YAG (Y3Al5O12), point defect Ga_Y by DD-RSH-CAM (remark: the host's gap may be too wide) => transition level above valence band (+1/0) 2.25 eV, transition level below conduction band (+1/0) 5.84 eV, transition level above valence band (0/-2) 6.33 eV, transition level below conduction band (0/-2) 1.76 eV
isolated K adatom on an unsupported 1T-PtS2 monolayer by HSE06 hybrid DFT (remark: such values missed their lab check) => transition level above valence band (+1/0) 2.02 eV, transition level below conduction band (+1/0) 0.67 eV, transition level relative to the vacuum level (+1/0) -5.00 eV, transition level above valence band (0/-1) 2.74 eV, transition level below conduction band (0/-1) -0.05 eV, transition level relative to the vacuum level (0/-1) -4.28 eV
wurtzite AlN, Y_Al–V_Al complex, net spin 2 μB at charge +1 and 3 μB at charge 0, in a metastable form at charge +1 by r2SCAN meta-GGA (remark: the same atoms are lower as another defect; may be a broken-symmetry spin state; the spin is unsure; this method missed its lab check) => transition level above valence band (+1/0) 0.29 eV, transition level below conduction band (+1/0) 4.62 eV
4H-SiC [#186], point defect Be_Si, in its lowest form at each charge by HSE06 hybrid DFT (remark: the spin is unsure; not checked against measurements) => transition level above valence band (0/-1) 0.43 eV, pressure coefficient of the transition level's height above the valence band (0/-1) 2 meV/GPa, pressure coefficient of the transition level's depth below the conduction band (0/-1) 0 meV/GPa [lab value: SiC (phase not stated): defect level above the valence band 0.42 eV (8e+16 carriers per cm³, for Be, 100 to 400 K, acceptor, electrical measurements)]
C on As's site in free-standing monolayer arsenene (buckled honeycomb) by dielectric-dependent range-separated hybrid r2SCAN (remark: such values missed their lab check) => transition level above valence band (+1/0) 0.48 eV, transition level below conduction band (+1/0) 2.60 eV, transition level relative to the vacuum level (+1/0) -5.81 eV, transition level above valence band (0/-1) 2.40 eV, transition level below conduction band (0/-1) 0.68 eV, transition level relative to the vacuum level (0/-1) -3.89 eV
monoclinic ZrO2, point defect Cr_Zr by DD-RSH-CAM (remark: less sure for a partly filled d or f shell; this method missed its lab check) => transition level above valence band (-1/-2) 4.87 eV, transition level below conduction band (-1/-2) 1.42 eV
wurtzite GaN [P63mc], Ge on Ga's site next to a vacancy of Ga, in its lowest form at each charge by DD-r2SCAN (remark: its two charges lie on unlike sites or axes; not checked against measurements) => transition level above valence band (0/-1) 1.80 eV, pressure coefficient of the transition level's height above the valence band (0/-1) -1 meV/GPa, pressure coefficient of the transition level's depth below the conduction band (0/-1) 39 meV/GPa
alpha-AlF3 [#167], point defect Sb_Al by r2SCAN with HSE06 band edges (remark: an unsure finite-size correction; the host's gap may be too narrow) => transition level above valence band (+2/+1) 3.83 eV, transition level below conduction band (+2/+1) 6.68 eV
Cu on Mo's site in free-standing monolayer 2H-MoSe2 by r2SCAN+rVV10 with spin–orbit coupling (remark: such values missed their lab check) => transition level above valence band (+1/0) -0.05 eV, transition level below conduction band (+1/0) 1.51 eV, transition level relative to the vacuum level (+1/0) -5.53 eV, transition level above valence band (0/-1) 0.93 eV, transition level below conduction band (0/-1) 0.53 eV, transition level relative to the vacuum level (0/-1) -4.55 eV
substitutional Cd on the Sn site in freestanding 1T-SnS2 monolayer by HSE06 hybrid DFT (remark: the defect holds the carrier little better than the perfect sheet does; the same atoms are lower as another defect; such values missed their lab check) => transition level above valence band (+2/+1) -0.14 eV, transition level below conduction band (+2/+1) 2.66 eV, transition level relative to the vacuum level (+2/+1) -7.58 eV
polar orthorhombic HfO2 [#29], point defect Nb_Hf by DD-RSH-CAM (remark: less sure for a partly filled d or f shell; this method missed its lab check) => transition level above valence band (+1/0) 4.41 eV, transition level below conduction band (+1/0) 2.70 eV, transition level above valence band (0/-1) 5.02 eV, transition level below conduction band (0/-1) 2.08 eV, transition level above valence band (-1/-3) 6.28 eV, transition level below conduction band (-1/-3) 0.82 eV
α-Ga2O3 [R-3c], interstitial Cl by r2SCAN with HSE06 band edges (remark: a lower state may be missing; an unsure finite-size correction; the host's gap may be too narrow) => transition level above valence band (+5/+3) 1.08 eV, transition level below conduction band (+5/+3) 3.55 eV
Ag-for-In substitution in a freestanding monolayer of InSe by dielectric-dependent range-separated hybrid r2SCAN (remark: the defect holds the carrier little better than the perfect sheet does; a charge is only barely stable; such values missed their lab check) => transition level above valence band (+2/+1) 0.10 eV, transition level below conduction band (+2/+1) 3.08 eV, transition level relative to the vacuum level (+2/+1) -6.85 eV, transition level above valence band (+1/0) 0.29 eV, transition level below conduction band (+1/0) 2.89 eV, transition level relative to the vacuum level (+1/0) -6.66 eV
diamond cubic Si [#227], point defect Y_i, net spin 0 μB at charge +3 and 1 μB at charge +2 by r2SCAN meta-GGA (remark: this method missed its lab check) => transition level above valence band (+3/+2) 0.00 eV, transition level below conduction band (+3/+2) 0.77 eV
A-La2O3, point defect Ti_i by r2SCAN with HSE06 band edges (remark: a lower state may be missing; less sure for a partly filled d or f shell; r2SCAN misplaces the host's 4f levels; an unsure finite-size correction; the host's gap may be too narrow) => transition level above valence band (+4/+2) 3.05 eV, transition level below conduction band (+4/+2) 2.23 eV
β-Si3N4, point defect N_i, net spin 0 μB at charge +1 and 1 μB at charge 0 by DD-r2SCAN => transition level above valence band (+1/0) 1.60 eV, transition level below conduction band (+1/0) 5.36 eV
2H-WSe2, point defect Ta_W by DD-RSH-CAM (remark: spin-orbit coupling matters here, and is left out; may be too deep; less sure for a partly filled d or f shell; this method missed its lab check) => transition level above valence band (0/-1) 0.20 eV, transition level below conduction band (0/-1) 1.31 eV
an adatom of H on free-standing monolayer PdS2 (pentagonal) by r2SCAN+rVV10 with spin–orbit coupling (remark: such values missed their lab check) => transition level above valence band (+1/0) 0.35 eV, transition level below conduction band (+1/0) 1.07 eV, transition level relative to the vacuum level (+1/0) -5.40 eV, transition level above valence band (0/-1) 1.00 eV, transition level below conduction band (0/-1) 0.42 eV, transition level relative to the vacuum level (0/-1) -4.75 eV
zincite (ZnO), point defect Pd_i by r2SCAN with HSE06 band edges (remark: a lower state may be missing; less sure for a partly filled d or f shell; the host's gap may be too narrow) => transition level above valence band (+2/+1) 0.95 eV, transition level below conduction band (+2/+1) 1.60 eV, transition level above valence band (+1/0) 1.64 eV, transition level below conduction band (+1/0) 0.91 eV
C1 N4 Si2 [#41], point defect Cl_i by r2SCAN with HSE06 band edges (remark: a lower state may be missing; the host's gap may be too narrow) => transition level above valence band (+1/0) 1.01 eV, transition level below conduction band (+1/0) 4.76 eV, transition level above valence band (0/-1) 1.88 eV, transition level below conduction band (0/-1) 3.89 eV
Sb on Mo's site in free-standing monolayer 2H-MoTe2 by rev-vdW-DF2 (remark: such values missed their lab check) => transition level above valence band (+2/+1) -0.60 eV, transition level below conduction band (+2/+1) 1.71 eV, transition level relative to the vacuum level (+2/+1) -5.68 eV, transition level above valence band (+1/0) 0.01 eV, transition level below conduction band (+1/0) 1.10 eV, transition level relative to the vacuum level (+1/0) -5.07 eV
Ge4Se3S [P-1], interstitial Cu, an ordered alloy by r2SCAN+rVV10 with HSE06 band edges + a hydrogenic model with r2SCAN's band mass (remark: a lower state may be missing; less sure for a partly filled d or f shell) => transition level above valence band (+1/0) 1.44 eV, transition level below conduction band (+1/0) 0.01 eV
zincblende GaP [#216], O_P–H_i complex, in its lowest form at each charge by DD-r2SCAN (remark: not checked against measurements) => transition level above valence band (+2/0) 0.52 eV, pressure coefficient of the transition level's height above the valence band (+2/0) -52 meV/GPa, pressure coefficient of the transition level's depth below the conduction band (+2/0) 34 meV/GPa
alpha-quartz SiO2 [#154], Hf_Si–V_O complex, net spin 0 μB at charge +2 and 1 μB at charge +1, in a metastable form at charge +2 by DD-r2SCAN (remark: one charge is never the lowest (negative U)) => transition level above valence band (+2/+1) 4.82 eV, transition level below conduction band (+2/+1) 5.77 eV